Calculated properties

Task: estimate the r2SCAN molecular dynamics result for one impact of a neutral 25 eV Ar atom on Si(111) fully capped with H on top Si sites, 5.2 nm⁻² of which have been exchanged for Br (along the normal, straight-in line passing 0.73 Å from Br (z = +2.2 Å) and 0.72 Å from Si (z = 0), z from the top, slab at 0 K) (remark: one trajectory, not a mean).
Answer: kinetic energy of the retained atoms at the end of the 490 fs run 3.52 eV, increase in potential energy at the end of the 490 fs run 9.23 eV and final energy loss to the surrounding solid through damping after 490 fs 5.93 eV